DFT results

According to PET-OMat-S (machine-learned potential), cubic TaCd3 in Pm-3m (-0.5% biaxial strain in the (001) plane) has an E_strain of 0.380 meV/atom and an avg. in-plane stress (+ = tension) of -0.638 GPa.
According to DFT (PBE), rhombohedral Li2BiNbO6 in R3 has an electron effective mass m* of 0.78 m_0.
At the DFT (PBEsol) level, Na2PtGeO4 in P-3m1 shows a density of electronic states g(E) within roughly 0.2 eV on either side of the Fermi level of 0.508 states/eV per atom.
According to DFT-LDA, hexagonal PbCdTe2 in P-6m2 (remark: doubtful) has a density of electronic states g(E) within roughly 0.2 eV on either side of the Fermi level of 0.325 states/eV per atom.